DFT results

We ran GGA-PBEsol on CaCu in R-3m and found that its ab-plane electron-phonon resistivity at 300 K is 7.814 μΩ cm, its phonon-limited resistivity along the c axis at 300 K is 10.54 μΩ cm, its dimensionless electron–phonon coupling λel-ph is 0.188 and its conduction-electron mean free path at 300 K is 16.76 nm.

We ran GGA-PBEsol on Al3N2As in I-4m2 (remark: doubtful) and found that its ab-plane electron-phonon resistivity at 300 K is 99.84 μΩ cm, its phonon-limited resistivity along the c axis at 300 K is 362.1 μΩ cm, its dimensionless electron–phonon coupling λel-ph is 0.534 and its conduction-electron mean free path at 300 K is 5.777 nm.

When Ag3B in P6322 is calculated with GGA-PBEsol (remark: doubtful), the ab-plane electron-phonon resistivity at 300 K is 91.77 μΩ cm, the phonon-limited resistivity along the c axis at 300 K is 65.19 μΩ cm, the dimensionless electron–phonon coupling λel-ph is 0.491 and the conduction-electron mean free path at 300 K is 11.36 nm.

When V2CuC in R-3m (on the lattice of V2RhC) is calculated with GGA-PBEsol, the ab-plane electron-phonon resistivity at 300 K is 25.76 μΩ cm, the phonon-limited resistivity along the c axis at 300 K is 29.61 μΩ cm, the dimensionless electron–phonon coupling λel-ph is 0.421 and the conduction-electron mean free path at 300 K is 3.962 nm.

We ran GGA-PBEsol on ordered RuGa0.5Al0.5 in P4/mmm (on the lattice of Co2GaAl) and found that its ab-plane electron-phonon resistivity at 300 K is 4.893 μΩ cm, its phonon-limited resistivity along the c axis at 300 K is 4.979 μΩ cm, its dimensionless electron–phonon coupling λel-ph is 0.288 and its conduction-electron mean free path at 300 K is 11.77 nm.

We ran r2SCAN meta-GGA on NiAu3 in P63/mmc and found that its ab-plane electron-phonon resistivity at 300 K is 5.596 μΩ cm, its phonon-limited resistivity along the c axis at 300 K is 6.334 μΩ cm, its dimensionless electron–phonon coupling λel-ph is 0.155 and its conduction-electron mean free path at 300 K is 17.75 nm.

When LuZrPSe in R3m (on the lattice of ScZrPSe) is calculated with r2SCAN meta-GGA, the ab-plane electron-phonon resistivity at 300 K is 37.71 μΩ cm, the phonon-limited resistivity along the c axis at 300 K is 103.4 μΩ cm, the dimensionless electron–phonon coupling λel-ph is 0.219 and the conduction-electron mean free path at 300 K is 9.276 nm.

When V3C2Si in P63/mmc is calculated with r2SCAN meta-GGA, the ab-plane electron-phonon resistivity at 300 K is 31.24 μΩ cm, the phonon-limited resistivity along the c axis at 300 K is 101.4 μΩ cm, the dimensionless electron–phonon coupling λel-ph is 0.754 and the conduction-electron mean free path at 300 K is 2.890 nm.

We ran r2SCAN meta-GGA on Ir3Ga2Al in P4/mmm and found that its ab-plane electron-phonon resistivity at 300 K is 11.35 μΩ cm, its phonon-limited resistivity along the c axis at 300 K is 11.48 μΩ cm, its dimensionless electron–phonon coupling λel-ph is 0.181 and its conduction-electron mean free path at 300 K is 25.36 nm.

When NbAl5 in P6322 is calculated with r2SCAN meta-GGA, the ab-plane electron-phonon resistivity at 300 K is 68.82 μΩ cm, the phonon-limited resistivity along the c axis at 300 K is 50.68 μΩ cm, the dimensionless electron–phonon coupling λel-ph is 0.842 and the conduction-electron mean free path at 300 K is 3.547 nm.

We ran r2SCAN meta-GGA on fluorite-type CoSi2 (-1% biaxial strain in the (001) plane) and found that its ab-plane electron-phonon resistivity at 300 K is 8.995 μΩ cm, its phonon-limited resistivity along the c axis at 300 K is 8.540 μΩ cm, its dimensionless electron–phonon coupling λel-ph is 0.387 and its conduction-electron mean free path at 300 K is 11.19 nm. When unstrained CoSi2 (Fm-3m) is measured, the resistivity is 15 μΩ cm (single crystal, 298 K, high residual resistivity from defects).

We ran GGA-PBEsol on Li2B in R-3m (on the lattice of Mg2B) and found that its ab-plane electron-phonon resistivity at 300 K is 9.950 μΩ cm, its phonon-limited resistivity along the c axis at 300 K is 34.51 μΩ cm, its dimensionless electron–phonon coupling λel-ph is 0.386 and its conduction-electron mean free path at 300 K is 12.54 nm.

We ran r2SCAN meta-GGA on TaIr2Cu in P4/mmm and found that its ab-plane electron-phonon resistivity at 300 K is 10.33 μΩ cm, its phonon-limited resistivity along the c axis at 300 K is 12.85 μΩ cm, its dimensionless electron–phonon coupling λel-ph is 0.141 and its conduction-electron mean free path at 300 K is 27.53 nm.

When Ti2InAlC in P4/mmm (on the lattice of Sc2InAlC) is calculated with GGA-PBEsol, the ab-plane electron-phonon resistivity at 300 K is 87.26 μΩ cm, the phonon-limited resistivity along the c axis at 300 K is 73.84 μΩ cm, the dimensionless electron–phonon coupling λel-ph is 0.783 and the conduction-electron mean free path at 300 K is 1.582 nm.

When Au2AgZn4 in R-3m is calculated with r2SCAN meta-GGA, the ab-plane electron-phonon resistivity at 300 K is 8.334 μΩ cm, the phonon-limited resistivity along the c axis at 300 K is 13.83 μΩ cm, the dimensionless electron–phonon coupling λel-ph is 0.494 and the conduction-electron mean free path at 300 K is 12.33 nm.

We ran GGA-PBEsol on IrRu in R-3m and found that its ab-plane electron-phonon resistivity at 300 K is 5.899 μΩ cm, its phonon-limited resistivity along the c axis at 300 K is 6.217 μΩ cm, its dimensionless electron–phonon coupling λel-ph is 0.495 and its conduction-electron mean free path at 300 K is 7.371 nm.